Calculated properties

According to PBE, trigonal Ga₆P₅As [P3m1] has a ΔHf of -0.39 eV atom⁻¹.
At the PBEsol level, cubic NiIn₂ [Fm3̄m] shows a ΔHf of -0.16 eV atom⁻¹.
At the PBEsol level, rhombohedral Hf₂Si₃C₅ [R3m] shows a ΔHf of -0.11 eV atom⁻¹.
At the PBE level, HfWNb2O8 [Cmm2] (remark: doubtful: it includes the strain energy of another functional's geometry) shows a ΔHf of -2.54 eV atom⁻¹.
At the WC level, tetragonal K₂Ag₂SeTe [P4mm] (remark: doubtful: it includes the strain energy of another functional's geometry) shows a ΔHf of -0.61 eV atom⁻¹.
At the PBEsol level, W2Hf3C5 [I-4m2] shows a ΔHf of 0.01 eV atom⁻¹.
At the PET-MAD-S 1.6+D3(BJ) (machine-learned potential) level, tetragonal InAl₂P₃ [I4̄m2] shows a ΔHf of -0.58 eV atom⁻¹.
According to MACE-MPA-0 (machine-learned potential), Pb2ZnSe2Te [Immm] has a ΔHf of -0.39 eV atom⁻¹.